Simulation summary

| compound | case | method | remark | total energy difference with respect to the wurtzite phase [meV per formula unit] |
|---|---|---|---|---|
| Al₀.₆₇Sc₀.₃₃N:Si with compensating cation vacancies, layered hexagonal with the layers fixed flat, cation-site fractions 12.5% Si and 4.17% vacant | 0 GPa, Al₂₄Sc₁₆Si₆N₄₈ quasirandom supercell, single configuration | r2SCAN+rVV10 | not checked against measurements | 125.3 |
| sphalerite-type GaN with Mg and Zr occupying 16.7% and 16.7% of the cation sublattice, respectively | 0 GPa, Ga₃₂Mg₈Zr₈N₄₈ quasirandom supercell, single configuration | DFT-LDA | not checked against measurements; sensitive to the k-mesh or electronic state | 26.9 |